Simulation summary

Compound; System; Theory; Remark; Result
neutral Os atom interacting with a neutral Tl atom in vacuum; lowest-energy state found, classical scattering from the repulsive branch, as a function of c.m. collision energy; scalar-relativistic ωB97M-V; not checked against measurements; "transport cross-section σtr at E = 100 eV 5.95 Å²; transport cross-section σtr at E = 300 eV 3.91 Å²; transport cross-section σtr at E = 1000 eV 2.31 Å²; transport cross-section σtr at E = 3000 eV 1.35 Å²"
neutral Hf atom interacting with a neutral Tl atom in vacuum; lowest-energy state found, classical scattering from the repulsive branch, as a function of c.m. collision energy; scalar-relativistic CCSD(T); "not checked against measurements; less sure, as one determinant describes the pair poorly"; "transport cross-section σtr at E = 100 eV 5.85 Å²; transport cross-section σtr at E = 300 eV 3.79 Å²"
an isolated pair of neutral La and Re atoms; lowest electronic state found, classical scattering by the repulsive part of the potential, by centre-of-mass energy; scalar-relativistic ωB97M-V; not checked against measurements; "transport cross-section σtr at E = 100 eV 5.39 Å²; transport cross-section σtr at E = 300 eV 3.69 Å²; transport cross-section σtr at E = 1000 eV 2.19 Å²; transport cross-section σtr at E = 3000 eV 1.24 Å²"